First-principles data

Gd3CuO6 in P-1, temperature: 300 by Boltzmann equation in r²SCAN+U -> mean width of the phonons, as a share of their frequency, in r2SCAN+U at 300 K 2.8 %, share of the lattice thermal conductivity that is tunnelling between modes in r2SCAN+U at 300 K 13.85 %
monoclinic Mg₄VO₅ in C2/m, temperature: 300 by Boltzmann equation in r²SCAN+U -> mean width of the phonons, as a share of their frequency, in r2SCAN+U at 300 K 0.7 %, share of the lattice thermal conductivity that is tunnelling between modes in r2SCAN+U at 300 K 1.82 %
triclinic MgV₄O₁₀ in P1̄, temperature: 300 by Boltzmann equation in r²SCAN+U -> mean width of the phonons, as a share of their frequency, in r2SCAN+U at 300 K 15.4 %
spinel CdFe₂O₄ by Boltzmann equation in r²SCAN+U -> mean width of the phonons, as a share of their frequency, in r2SCAN+U at 300 K 2.4 %
LiNbO3-type LiUO₃ by Boltzmann equation in r²SCAN+U -> mean width of the phonons, as a share of their frequency, in r2SCAN+U at 300 K 22.7 %
orthorhombic ZrV₂O₄ in Cmmm, temperature: 300 by Boltzmann equation in r²SCAN+U -> mean width of the phonons, as a share of their frequency, in r2SCAN+U at 300 K 1.5 %, share of the lattice thermal conductivity that is tunnelling between modes at 300 K by the Boltzmann equation in r2SCAN+U 1.00 %
tetragonal MgV₂O₄ in I4₁/a, temperature: 300 by Boltzmann equation in r²SCAN+U -> mean width of the phonons, as a share of their frequency, in r2SCAN+U at 300 K 0.8 %, share of the lattice thermal conductivity that is tunnelling between modes in r2SCAN+U at 300 K 1.2 %
monoclinic La₄MgMo₂O₁₂ in C2/m, temperature: 300 by Boltzmann equation in r²SCAN+U -> mean width of the phonons, as a share of their frequency, in r2SCAN+U at 300 K 10.5 %
cubic NaGdCu₆O₈ in Pm3̄ by Boltzmann equation in r²SCAN+U -> mean width of the phonons, as a share of their frequency, in r2SCAN+U at 300 K 1.4 %
monoclinic Cu₂NiSiO₅ in C2/m by Boltzmann equation in r²SCAN+U -> mean width of the phonons, as a share of their frequency, in r2SCAN+U at 300 K 2.3 %
orthorhombic WMoO₄ in Cmmm by Boltzmann equation in r²SCAN+U -> mean width of the phonons, as a share of their frequency, in r2SCAN+U at 300 K 0.9 %
tetragonal GaMoO₄ in I4₁md by Boltzmann equation in r²SCAN+U -> mean width of the phonons, as a share of their frequency, in r2SCAN+U at 300 K 1.7 %